Simulation summary

Q: What does r²SCAN give for the (3-2-12) rhombohedral Co3Mn4 surface (R-3) (Co3Mn4 termination above Co3Mn4)?
A: The shift of the outer Co atoms toward the vacuum, relative to the slab midplane is 0.04 angstrom.

Task: estimate the r²SCAN result for the (0001) surface of CaAg2(CO3)2 (R-3) (ending in Ag over CO3).
Answer: shift of the outer Ag atoms toward the vacuum, relative to the slab midplane -0.64 angstrom

Task: estimate the r²SCAN result for the (010) orthorhombic Os2ThB2 surface (Fddd) (B termination above ThOs2).
Answer: shift of the outer B atoms toward the vacuum, relative to the slab midplane -0.17 angstrom

Q: What does r2SCAN+rVV10 give for the (310) tetragonal Ca5TeSe4 surface (I4/m) (Ca termination above Ca3TeSe4)?
A: The shift of the outer Ca atoms toward the vacuum, relative to the slab midplane is -0.09 angstrom.

Task: estimate the r2SCAN+rVV10 result for the (110) B2 barium sulphide surface (BaS termination above BaS).
Answer: shift of the outer S atoms toward the vacuum, relative to the slab midplane -0.03 angstrom and shift of the outer Ba atoms toward the vacuum, relative to the slab midplane -0.07 angstrom

Task: estimate the r²SCAN result for the (010) monoclinic SrBa5O6 surface (C2/m) (Ba2O2 termination above BaSrO2).
Answer: shift of the outer O atoms toward the vacuum, relative to the slab midplane -0.26 angstrom and shift of the outer Ba atoms toward the vacuum, relative to the slab midplane -0.05 angstrom

Q: What does r²SCAN give for the (0001) trigonal In3Pt2 surface (P-3m1) (In termination above Pt)?
A: The shift of the outer In atoms toward the vacuum, relative to the slab midplane is -0.03 angstrom.

Task: estimate the r²SCAN result for the (10-11) surface of BaZn2V2O8 (P-3) (ending in O over Zn).
Answer: shift of the outer O atoms toward the vacuum, relative to the slab midplane -0.19 angstrom